At the transition-state theory on rev-vdW-DF2//r2SCAN+rVV10 level, dichlorodimethylsilane adsorbed on bare TiN(100) (1.16 nm² cell) (remark: not checked against measurements) shows an Arrhenius activation energy for molecular desorption (250 °C) of 1.20 eV, a log10 of the rate constant for non-dissociative desorption in s⁻¹ at 150 °C of 3.5, a log10 of the rate constant for non-dissociative desorption in s⁻¹ at 250 °C of 6.3, a log10 of the rate constant for non-dissociative desorption in s⁻¹ at 350 °C of 8.1 and a log10 of the rate constant for non-dissociative desorption in s⁻¹ at 450 °C of 9.4.
According to LAK on r2SCAN geometries, an O atom (bonded to 3 In and 1 Zn; 3.99 Å from the defect) at interstitial H (charge -1; as H on metal; nearest metals In at 1.8 Å, In at 1.9 Å, Zn at 2.9 Å, In at 3.0 Å and Zn at 3.4 Å) in amorphous In-Zn oxide (In:Zn = 2:1) (remark: such values missed their lab check; a learned potential made the glass; usually not the lowest form at this charge; the sign means little, as η is near 1) has a ¹⁷O QCC (C_Q) of -2.52 MHz.
At the transition-state theory on HSE06-D3(BJ)//r2SCAN+rVV10 level, the reaction Co(CO)3(NO) → Co(CO)2(NO)* + CO on amorphous Si3N4 with 4.3 NH2 and 4.3 NH per nm² (1.16 nm² cell, gas at 10 Pa) (remark: r2SCAN+rVV10 missed its lab check on sticking probabilities; its edge-sharing tetrahedra may be unusually reactive; its electronic state is in doubt; one patch of a glass that a learned potential made; the adsorbed and transition states count from slightly different forms of the surface; the slab has a lower form) shows a log10 of the net turnover frequency in s⁻¹ at 150 °C, neglecting competing reactions of -5.4, a log10 of the net turnover frequency in s⁻¹ at 250 °C, neglecting competing reactions of -4.4, a log10 of the net turnover frequency in s⁻¹ at 350 °C, neglecting competing reactions of -3.6 and a log10 of the net turnover frequency in s⁻¹ at 450 °C, neglecting competing reactions of -3.1.
According to LAK on r2SCAN geometries, a Ga atom (bonded to 4 O; 3.33 Å from the defect) at interstitial H (charge -1; as H on metal; nearest metals Ga at 1.6 Å, Ga at 2.1 Å, Zn at 3.3 Å, In at 3.3 Å and Ga at 3.3 Å) in non-crystalline InGaZnO4 (remark: such values missed their lab check; a learned potential made the glass; usually not the lowest form at this charge) has a NQCC C_Q for Ga-71 of 11.1 MHz.